Simulation summary

DFT-r2SCAN run on tetragonal Al₂Co₂Cu (I4/mmm, no. 139), neutral copper vacancy, 25-site supercell finished: density of states within about 0.4 eV of the Fermi level = 0.600 states/eV per atom, spin polarisation near the Fermi level = -52.37 %, net spin moment of the cell = 14.36 μB, largest spin moment on one atom = 1.606 μB
DFT-PBEsol run on trigonal CdSb₂ (P3̄m1, no. 164), lead-for-antimony substitution, substitution level 1/18 finished: density of states within about 0.4 eV of the Fermi level = 0.442 states/eV per atom
PET-OMat-S (machine-learned potential) run on orthorhombic Cu₂Fe₃Ni₃ (Cmmm, no. 65) (remark: doubtful: the cell and its end members may not have kept one structure) finished: energy of mixing from Ni3Cu5 and Ni3Fe5 in the Cmmm structure = 25.97 meV/atom
N12 run on Ta7VC8 (P-1), B substituting for C (site 4 of 4), 1 in 16 finished: density of states within about 0.4 eV of the Fermi level = 0.356 states/eV per atom
DFT-r2SCAN run on Ta3WMn2 (P4/mmm), (101) surface, 11.7 Å film finished: net magnetic moment = 0.34 μB/atom
r²SCAN+D3(BJ) run on monoclinic Si₄Y₃Zn₂ (C2/m, no. 12), (001) facet, 15.7 Å thin film finished: surface energy = 1.43 J/m2
DFT-PBEsol run on orthorhombic BaCu₂EuGa₄ (Amm2, no. 38) finished: volume = 20.6 Å³/atom
DFT-PBEsol run on cubic neptunium monotelluride (Fm3̄m, no. 225), (110) facet, 8.6 Å thin film finished: net magnetic moment = 2.31 μB/atom
DFT-PBEsol run on orthorhombic CrMo (Cmmm, no. 65), (010) facet, 12.8 Å thin film finished: computed band gap = 0.00 eV
DFT-PBEsol run on Al2PAs (Pca21), (100) surface, 6.8 Å film finished: ionization energy = 5.70 eV
EV93 run on tetragonal BrCdF₂Tl (P4mm, no. 99) (remark: doubtful) finished: mean electron effective mass = 1.22 m_e
DFT-r2SCAN run on hexagonal Ga₅PtSc₃ (P6̄2m, no. 189), neutral gallium on the scandium site, 27-site supercell finished: mean outward shift of the defect site's first shell of neighbours = -0.011 Å, largest shift of a host atom = 0.139 Å
DFT-PBEsol run on Cu3Au-type Ir₃V, zirconium-for-vanadium substitution, 12.5% Zr substitution finished: density of states within about 0.4 eV of the Fermi level = 0.609 states/eV per atom
DFT-r2SCAN run on orthorhombic CaInZn (Pnma, no. 62), neutral indium vacancy, relative to the pure elements, supercell of 24 atoms finished: formation energy = 1.77 eV
r²SCAN+D3(BJ)-ATM run on Ti4NbAl11 (P4mm), neutral Ti vacancy (site 4 of 4), 64-atom cell finished: density of states within about 0.4 eV of the Fermi level = 0.382 states/eV per atom
DFT-r2SCAN run on KNa2CrO4 (I-42m), (100) surface, 8.6 Å film finished: surface energy = 0.55 J/m2